At the r2SCAN level, an O atom (neighbours Ga at 1.85 Å (which has 4 O), Ga at 1.93 Å (3 O), Zn at 2.08 Å (4 O); 3.7 Å from the defect) at an O vacancy holding one H (charge -1; as H on metal; the missing O was bonded to 2 Ga and 1 Zn; nearest metals Ga at 1.8 Å, Ga at 1.9 Å, Ga at 3.1 Å, Ga at 3.1 Å and Zn at 3.3 Å) in a-Ga-Zn-O (cation ratio Ga:Zn = 2:1) (remark: not checked against measurements; a learned potential made the glass; metals trap two of the electrons; without the cell's charged background, about 0.2 eV higher per unit of positive charge; with the core hole its sign may differ) shows a ΔEB(O 1s, initial state) with respect to the pristine-film O average of 0.18 eV and a change in the atom's initial-state O 1s binding energy on introducing the defect of 0.83 eV. At the r2SCAN level, an O atom (bonded to 4 In and 1 Ga; 2.93 Å from the defect) at an O vacancy holding one H (charge -1; as H on metal; the missing O was bonded to 4 In; nearest metals In at 2.0 Å, In at 2.1 Å, In at 2.3 Å, In at 2.4 Å and In at 3.8 Å) in a-In-Ga-O (cation ratio In:Ga = 1:1) (remark: not checked against measurements; a learned potential made the glass; it may ionize in a larger cell; metals trap two of the electrons, and in HSE06 such forms are almost never as stable as charge +1; without the cell's charged background, about 0.2 eV higher per unit of positive charge; with the core hole its sign may differ) shows a ΔEB(O 1s, initial state) with respect to the pristine-film O average of -0.58 eV and a change in the atom's initial-state O 1s binding energy on introducing the defect of -0.26 eV. At the r2SCAN level, an O atom (neighbours Ga at 1.85 Å (which has 4 O), Ga at 1.87 Å (4 O), In at 2.19 Å (6 O)) in amorphous In-Ga oxide (In:Ga = 1:5) (defect-free, quenched sample 5) (remark: not checked against measurements; a learned potential made the glass) shows a ΔEB(O 1s, initial state) with respect to the pristine-film O average of 0.14 eV. According to r2SCAN, an O atom (bonded to 4 In; 2.68 Å from the defect) at an O vacancy with one H 3.1 Å away (charge -1; as H on metal; the missing O was bonded to 4 In; the metals nearest to the vacant site are In at 1.7 Å, In at 1.9 Å, In at 2.2 Å, In at 3.1 Å and In at 3.7 Å) in amorphous In-Ga-Zn oxide (In:Ga:Zn = 10:1:1) (remark: not checked against measurements; a learned potential made the glass; it may ionize in a larger cell; metals trap two of the electrons, and in HSE06 such forms are almost never as stable as charge +1; without the cell's charged background, about 0.2 eV higher per unit of positive charge; with the core hole its sign may differ) has a ΔEB(O 1s, initial state) with respect to the pristine-film O average of 0.07 eV and a change in the atom's initial-state O 1s binding energy on introducing the defect of -0.02 eV.